Compound & Space group & Case & Functional & Density of states within about 0.2 eV of the Fermi energy [states/eV per atom] \\
\hline
Ra2YMoO6 & Fm-3m & (110) surface, 8.9 Å film & DFT-r2SCAN & 0.508 \\